{"formula": "Li2Y2SiS6", "sg": "Cc", "xc": "DFT-HSE06", "E_form [eV per atom]": -1.62}
{"formula": "SrLaPt2P2", "sg": "P-3m1", "case": "+1% biaxial strain in the (0001) plane", "xc": "DFT-HSE06", "near-Fermi-level density of states (DOS, window half-width ≈ 0.2 eV) [states/eV per atom]": 0.154}